{"formula": "PbAl2SnO6", "sg": "P-3m1", "xc": "vdW-DF-cx", "calculated band gap [eV]": 0.00}
{"formula": "Zr2Cr2Ni2Si5", "sg": "Ibam", "xc": "GGA-PBE", "lattice constant a [Å]": 7.471, "lattice constant b [Å]": 15.97, "lattice constant c [Å]": 5.109}
{"formula": "LiNb2VO8", "sg": "Pmmn", "xc": "PBE+U", "formation energy [eV/atom]": -2.74}
{"formula": "BaSr2Ti3O9", "sg": "P4/mmm", "xc": "LAK", "remark": "doubtful", "hole mass (harmonic mean over directions) [m_e]": 1.216}